We ran r2SCAN+rVV10 on the removal of one surface atom as Al(g) on initially unpassivated aluminum (110) surface with oxygen adsorbed to an areal density of 17.8 atoms/nm² (periodic surface cell, 0.90 nm² in area) (remark: not checked against measurements; a rebuilt layer, which a real surface needn't reach; an upper bound) and found that its removal energy at the easiest site found, with any ligands taken from the surface is 4.08 eV.
We ran r2SCAN+rVV10 on the removal of one surface atom as SiCl(g) on Si(110) with one H on every top Si atom after H→Cl exchange of 7.2 per nm² (periodic surface cell, 1.25 nm² in area) (remark: not checked against measurements; an upper bound) and found that its removal energy at the easiest site found, with any ligands taken from the surface is 5.23 eV.
We ran r2SCAN+rVV10 on the removal of one surface atom as SiF3(g) on Si0.5Ge0.5(100)-(2×1), with one H on each dimer atom, after replacing 4.9 H per nm² by F (periodic surface cell, 1.23 nm² in area) (remark: not checked against measurements; a rebuilt layer, which a real surface needn't reach; an upper bound; one random arrangement of the alloy) and found that its removal energy at the easiest site found, with any ligands taken from the surface is 3.02 eV.
We ran r2SCAN+rVV10 on the removal of one surface atom as Cu(g) on initially unpassivated copper (111) surface with bromine adsorbed to an areal density of 18.2 atoms/nm² (periodic surface cell, 0.66 nm² in area) (remark: not checked against measurements; a rebuilt layer, which a real surface needn't reach; an upper bound) and found that its removal energy at the easiest site found, with any ligands taken from the surface is 4.54 eV.